{"compound": "BaCa₂Au₂", "space_group": "Cmc2₁", "system": "neutral Ca-site vacancy (4-fold site), supercell size: 30 atoms, reference: pure elements", "method": "BEEF-vdW", "remark": "doubtful: it includes the strain energy of another functional's geometry", "E_form [eV]": 1.10}
{"compound": "Al₂TaNbO₈", "space_group": "C2", "system": "neutral O-site vacancy (site 1 of 4), supercell size: 24 atoms, reference: pure elements", "method": "DFT (PBEsol)", "E_form [eV]": 5.47}
{"compound": "Pt₅Ni₃Si₈", "space_group": "Pm", "system": "neutral Si-site vacancy (site 7 of 8), supercell size: 32 atoms, reference: pure elements", "method": "HSE06 hybrid DFT", "remark": "doubtful: it includes the strain energy of another functional's geometry", "E_form [eV]": 1.44}
{"compound": "V₆IrAl", "space_group": "Pm3̄", "system": "neutral vanadium-site vacancy, supercell size: 32 atoms, reference: pure elements", "method": "MACE-MPA-0 (machine-learned potential)", "E_form [eV]": 2.61}